DFT results

## reaction HCOOH* → HCOO* + H* on Ru(0001) precovered with 1.3 DMBD per nm², 1.59 nm² cell, dmbd: 2,3-dimethylbutadiene
optB88-vdW//rev-vdW-DF2 results
remark: the same calculation in rev-vdW-DF2 missed its lab check on clean surfaces' barriers; any barrier to entering the layer is left out
energy of the transition state relative to the gas-phase reactant: -0.64 eV

## CH$_{3}$CH$_{2}$OH* → CH$_{2}$CH$_{2}$OH* + H* on Mo(110) already carrying 1.8 × 10¹⁴ CH$_{2}$CHCHCH$_{2}$/cm², surface cell area 1.12 nm²
rev-vdW-DF2 results
remark: this method missed its lab check on clean surfaces' barriers; the layer has a lower arrangement that the search missed; any barrier to entering the layer is left out
energy of the transition state relative to the gas-phase reactant: -0.05 eV